At the r²SCAN level, NiRhIr2 [Pmm2] shows a 3d orbital population per Ni atom (occupied states) of 8.8, a centroid of the occupied Ni 3d PDOS (EF = 0) of -1.95 eV, a 4d orbital population per Rh atom (occupied states) of 8.2, a centroid of the occupied Rh 4d PDOS (EF = 0) of -3.19 eV, a 5d orbital population per Ir atom (occupied states) of 7.8 and a centroid of the occupied Ir 5d PDOS (EF = 0) of -3.95 eV.

At the r²SCAN level, CoIrSn4 [P4/mmm] shows a 3d orbital population per Co atom (occupied states) of 8.1, a centroid of the occupied Co 3d PDOS (EF = 0) of -1.26 eV, a 5d orbital population per Ir atom (occupied states) of 8.3, a centroid of the occupied Ir 5d PDOS (EF = 0) of -2.77 eV, a 5s orbital population per Sn atom (occupied states) of 1.4 and a centroid of the occupied Sn 5s PDOS (EF = 0) of -7.73 eV.

At the r2SCAN+U level, Cs3PuO4(OH)2·3H2O [C2/c] shows a 2p orbital population per O atom (occupied states) of 4.8, an occupied O 2p band centre relative to the VBM of -2.50 eV, a 1s orbital population per H atom (occupied states) of 0.4 and an occupied H 1s band centre relative to the VBM of -6.58 eV.

According to r²SCAN, Sr2AuGeSi2 [Fmmm] has a 5d orbital population per Au atom (occupied states) of 9.7, a centroid of the occupied Au 5d PDOS (EF = 0) of -5.38 eV, a 4s orbital population per Ge atom (occupied states) of 1.5, a centroid of the occupied Ge 4s PDOS (EF = 0) of -9.01 eV, a 4p orbital population per Ge atom (occupied states) of 3.5 and a centroid of the occupied Ge 4p PDOS (EF = 0) of -2.93 eV.

According to r2SCAN+rVV10, Ba2SrGeO [P4/mmm] has a 2p orbital population per O atom (occupied states) of 5.3 and a centroid of the occupied O 2p PDOS (EF = 0) of -4.31 eV.

At the r²SCAN level, lutetium orthovanadate (LuVO4) [Cmcm] shows a 5d orbital population per Lu atom (occupied states) of 1.1, an occupied Lu 5d band centre relative to the VBM of -2.69 eV, a 4f orbital population per Lu atom (occupied states) of 14, an occupied Lu 4f band centre relative to the VBM of -1.59 eV, a 3d orbital population per V atom (occupied states) of 2.9 and an occupied V 3d band centre relative to the VBM of -3.00 eV.

According to r2SCAN+rVV10, C2H10GaN [C2/c] has a 4p orbital population per Ga atom (occupied states) of 1.8, an occupied Ga 4p band centre relative to the VBM of -0.83 eV, a 2p orbital population per C atom (occupied states) of 3.2 and an occupied C 2p band centre relative to the VBM of -4.63 eV.

At the r²SCAN level, Ca3Ni4Cu2 [C2/m] shows a 3d orbital population per Ni atom (occupied states) of 9.1, a centroid of the occupied Ni 3d PDOS (EF = 0) of -1.54 eV, a 3d orbital population per Cu atom (occupied states) of 9.8 and a centroid of the occupied Cu 3d PDOS (EF = 0) of -3.06 eV.

At the r²SCAN level, Y2Pd3AlSi4 [P-4m2] shows a 3p orbital population per Si atom (occupied states) of 2.9 and a centroid of the occupied Si 3p PDOS (EF = 0) of -3.71 eV.

At the r2SCAN+rVV10 level, Y6Sb2Te3Se [C2/m] shows a 5s orbital population per Te atom (occupied states) of 1.6, a centroid of the occupied Te 5s PDOS (EF = 0) of -12.74 eV, a 5p orbital population per Te atom (occupied states) of 4.6, a centroid of the occupied Te 5p PDOS (EF = 0) of -4.39 eV, a 4p orbital population per Se atom (occupied states) of 4.6 and a centroid of the occupied Se 4p PDOS (EF = 0) of -5.33 eV.

According to r²SCAN, hexagonal lithium zinc antimonide [P6_3mc] has a 3d orbital population per Zn atom (occupied states) of 10, an occupied Zn 3d band centre relative to the VBM of -7.95 eV, a 5s orbital population per Sb atom (occupied states) of 1.7, an occupied Sb 5s band centre relative to the VBM of -9.86 eV, a 5p orbital population per Sb atom (occupied states) of 4.6 and an occupied Sb 5p band centre relative to the VBM of -3.04 eV.

According to r²SCAN, Ba3YZr2O9 [P-3m1] has a 5p orbital population per Ba atom (occupied states) of 5.9, a centroid of the occupied Ba 5p PDOS (EF = 0) of -10.78 eV, a 4d orbital population per Y atom (occupied states) of 1.3, a centroid of the occupied Y 4d PDOS (EF = 0) of -2.07 eV, a 4d orbital population per Zr atom (occupied states) of 1.8 and a centroid of the occupied Zr 4d PDOS (EF = 0) of -2.53 eV.

According to r2SCAN+rVV10, Ba5P5Br3 [C2/m] has a 5p orbital population per Ba atom (occupied states) of 6.0, a centroid of the occupied Ba 5p PDOS (EF = 0) of -13.81 eV, a 3p orbital population per P atom (occupied states) of 4.2, a 4p orbital population per Br atom (occupied states) of 5.8 and a centroid of the occupied Br 4p PDOS (EF = 0) of -4.39 eV.

At the r2SCAN+rVV10 level, CsCaVS4 [P2_1/m] shows a 5p orbital population per Cs atom (occupied states) of 6.0, an occupied Cs 5p band centre relative to the VBM of -7.37 eV, a 3d orbital population per V atom (occupied states) of 3.7, an occupied V 3d band centre relative to the VBM of -2.33 eV, a 3p orbital population per S atom (occupied states) of 4.8 and an occupied S 3p band centre relative to the VBM of -1.80 eV.

According to r2SCAN+rVV10, AuScSnSe3 [Pnma] has a 5d orbital population per Au atom (occupied states) of 9.6, an occupied Au 5d band centre relative to the VBM of -4.20 eV, a 3d orbital population per Sc atom (occupied states) of 1.6, a 5s orbital population per Sn atom (occupied states) of 1.8, an occupied Sn 5s band centre relative to the VBM of -6.39 eV and a 5p orbital population per Sn atom (occupied states) of 2.0.

According to r²SCAN, Ac2(CN2)NCl [Cmmm] has a 6d orbital population per Ac atom (occupied states) of 1.4, an occupied Ac 6d band centre relative to the VBM of -3.12 eV, a 5f orbital population per Ac atom (occupied states) of 0.4, an occupied Ac 5f band centre relative to the VBM of -2.84 eV, a 2p orbital population per C atom (occupied states) of 1.9 and an occupied C 2p band centre relative to the VBM of -6.07 eV.

At the r²SCAN level, BiCuSCl2 [Cmcm] shows a 6s orbital population per Bi atom (occupied states) of 1.9, an occupied Bi 6s band centre relative to the VBM of -11.06 eV, a 6p orbital population per Bi atom (occupied states) of 2.0, a 3d orbital population per Cu atom (occupied states) of 9.8, an occupied Cu 3d band centre relative to the VBM of -1.22 eV and a 3p orbital population per S atom (occupied states) of 4.7.

According to r2SCAN+U, Li2Fe2Mo3O12 [Pbcn] has a 3d orbital population per Fe atom (occupied states) of 6.1, an occupied Fe 3d band centre relative to the VBM of -3.39 eV, a 4d orbital population per Mo atom (occupied states) of 3.4, an occupied Mo 4d band centre relative to the VBM of -5.70 eV, a 2p orbital population per O atom (occupied states) of 4.9 and an occupied O 2p band centre relative to the VBM of -4.13 eV.

At the r²SCAN level, RaHfTeO6 [P-31c] shows a 5d orbital population per Hf atom (occupied states) of 1.7, an occupied Hf 5d band centre relative to the VBM of -2.74 eV, a 5s orbital population per Te atom (occupied states) of 0.7, an occupied Te 5s band centre relative to the VBM of -8.71 eV, a 5p orbital population per Te atom (occupied states) of 1.2 and an occupied Te 5p band centre relative to the VBM of -4.80 eV.

At the r2SCAN+rVV10 level, Fr2Ga2As2O [C2/m] shows a 4p orbital population per As atom (occupied states) of 4.0, an occupied As 4p band centre relative to the VBM of -1.82 eV, a 2p orbital population per O atom (occupied states) of 5.1 and an occupied O 2p band centre relative to the VBM of -3.40 eV.

At the r²SCAN level, RbKNaH3 [P21/m] shows a 4p orbital population per Rb atom (occupied states) of 6.0, an occupied Rb 4p band centre relative to the VBM of -10.51 eV, a 3p orbital population per K atom (occupied states) of 6.0, an occupied K 3p band centre relative to the VBM of -13.05 eV, a 1s orbital population per H atom (occupied states) of 1.6 and an occupied H 1s band centre relative to the VBM of -0.61 eV.

According to r2SCAN+rVV10, Nb3Se2S4 [P3m1] has a 4d orbital population per Nb atom (occupied states) of 4.0, a 4p orbital population per Se atom (occupied states) of 4.3, a centroid of the occupied Se 4p PDOS (EF = 0) of -2.86 eV, a 3p orbital population per S atom (occupied states) of 4.4 and a centroid of the occupied S 3p PDOS (EF = 0) of -3.17 eV.

At the r²SCAN level, double perovskite Sr2DyRuO6 shows a 5d orbital population per Dy atom (occupied states) of 1.4, an occupied Dy 5d band centre relative to the VBM of -3.06 eV, a 4d orbital population per Ru atom (occupied states) of 5.5, an occupied Ru 4d band centre relative to the VBM of -4.17 eV, a 2p orbital population per O atom (occupied states) of 5.0 and an occupied O 2p band centre relative to the VBM of -2.50 eV.

At the r²SCAN level, Y3Si2 [Immm] shows a 4d orbital population per Y atom (occupied states) of 2.1, a centroid of the occupied Y 4d PDOS (EF = 0) of -1.82 eV, a 3p orbital population per Si atom (occupied states) of 3.1 and a centroid of the occupied Si 3p PDOS (EF = 0) of -2.60 eV.